DFT results

Within PBEsol, a (100)-oriented slab of WIr intermetallic (film thickness ~11 Å) is found to have a density of states N(E) averaged over approximately E_F ± 0.2 eV of 0.712 states/eV per atom.

Within PBE, the (11-20) surface of NiAs-type SnCu [P63/mmc] (8.2 Å film) is found to have a density of states N(E) averaged over approximately E_F ± 0.2 eV of 0.440 states/eV per atom.

Within optB86b-vdW, CaCuP (calcium copper phosphide) [P63/mmc] (remark: doubtful) is found to have a density of states N(E) averaged over approximately E_F ± 0.2 eV of 0.093 states/eV per atom.

Within LDA, a (010) slab of nickel monosilicide [Pmmn] (13.1-Å-thick slab) is found to have a density of states N(E) averaged over approximately E_F ± 0.2 eV of 0.318 states/eV per atom.